Simulation summary

NbWMo<sub>2</sub>C<sub>2</sub> [P2<sub>1</sub>, no. 4], (0 0 1) face, 18.2 Å film | HSE06 (remark: doubtful: it includes the strain energy of another functional's geometry) | surface energy: 3.5 J/m2